Calculations on the (110) surface of Ge3Se4 (C2/m) (10.7 Å thin film) with LDA yield a DOS within ~0.2 eV of EF of 0.227 states/eV per atom.
Calculations on the (110) surface of Sc2RuBi (P4/mmm) (9.2 Å thin film) with r2SCAN+SOC (remark: doubtful) yield a DOS within ~0.2 eV of EF of 0.710 states/eV per atom.
Calculations on the (11-20) surface of Ti2AlC (R3m) (7.6 Å film) with r²SCAN yield a DOS within ~0.2 eV of EF of 0.723 states/eV per atom.
Calculations on the (10-10) surface of Ir5Pd (P-3m1) (4.7 Å thin film) with PBEsol yield a DOS within ~0.2 eV of EF of 1.617 states/eV per atom.
Calculations on Sc2Ni2In (P4/mbm) with PBEsol (remark: doubtful) yield a DOS within ~0.2 eV of EF of 0.757 states/eV per atom.
Calculations on Ti2V2C3 (C2/m) with PBEsol yield a DOS within ~0.2 eV of EF of 0.404 states/eV per atom, a Voigt–Reuss–Hill shear modulus of 156.1 GPa, a Young's modulus (Voigt–Reuss–Hill average) of 377.9 GPa, a Poisson's ratio (Voigt–Reuss–Hill average) of 0.210, a polycrystalline longitudinal elastic wave velocity vl of 9.001 km/s and a S-wave velocity of the polycrystalline material of 5.451 km/s.
With r²SCAN, we obtain for a film with its surfaces parallel to the (110) planes of OsAl (thickness of about 11 Å, with substitution of the outermost Os by Fe) a DOS within ~0.2 eV of EF of 0.685 states/eV per atom, a spin polarization near the Fermi level of -34.89 % and a maximum atom-resolved spin moment of 2.880 μ_B.
Calculations on the (110) surface of Au5Zn2Al2 (C2/m) (8.2 Å thin film) with rev-vdW-DF2 yield a DOS within ~0.2 eV of EF of 0.337 states/eV per atom.
With PBEsol, we obtain for a film with its surfaces parallel to the (0001) planes of Ca (thickness of about 13 Å, with substitution of the outermost Ca by Cd) a DOS within ~0.2 eV of EF of 0.982 states/eV per atom.
With LDA, we obtain for VSn2Se6 (R-3) (remark: not the ground state; doubtful) a DOS within ~0.2 eV of EF of 0.511 states/eV per atom.
Calculations on the (110) surface of VNiGa (I4mm) (7.5 Å thin film) with r²SCAN yield a DOS within ~0.2 eV of EF of 0.894 states/eV per atom.
With r²SCAN, we obtain for the (11-20) surface of Y4SeS2 (R-3m) (3.8 Å thin film) a DOS within ~0.2 eV of EF of 0.873 states/eV per atom.